First-principles data

Crystal & System & Functional & O–Ir bond length [Å] & Distance from surface O to the bonded Al atom of the adsorbate [Å] \\
\hline
Ir(111)-(2×2)-O (θ = 1/4, fcc sites) & surface O atom (bonded to 3 Ir, and to Al of the adsorbate; 0.1 Å above the adsorbate-free surface's top heavy atom) beside intact adsorbed Al(NMe2)3, surface coverage 0.98 nm⁻² & r2SCAN+rVV10 & 2.12 & 1.79 \\